Simulation summary

| Compound | Case | Method | Remark | Tilt of the tails from the surface normal [degrees] |
|---|---|---|---|---|
| bare Ru(0001) | ordered monolayer of the carboxylic acid C7H5F9O2 (R-COOH → RCOO* + ½ H2, R = 1H,1H,2H,2H-perfluorohexyl), 2.27 molecules per nm², 1 per cell | rev-vdW-DF2 | this kind of calculation missed its lab check; such tilts were far too large | 63 |
| pristine (10$\bar{1}$0) surface of wurtzite ZnO | ordered monolayer of the sulfonic acid C18H38O3S (R-SO3H → RSO3* + H*, R = octadecyl, H* on a surface anion), 2.98 molecules per nm², 1 per cell | rev-vdW-DF2 | this kind of calculation missed its lab check; such tilts were far too large | 56 |
| unfunctionalized AlN(10$\bar{1}$0) | ordered monolayer of the amine C10H6F17N (R-NH2 → RNH2*, R = 1H,1H,2H,2H-perfluorodecyl), 3.24 molecules per nm², 1 per cell | rev-vdW-DF2 | this kind of calculation missed its lab check; such tilts were far too large; protons moved, so the layer isn't quite the equation's product | 39 |
| unfunctionalized RuAl(110) | ordered monolayer of the thiol C11H24OS (R-SH → RS* + ½ H2, R = 11-hydroxyundecyl), 3.99 molecules per nm², 1 per cell | rev-vdW-DF2 | this kind of calculation missed its lab check; r2SCAN+rVV10's magnetism here may be an artefact; such tilts were far too large | 45 |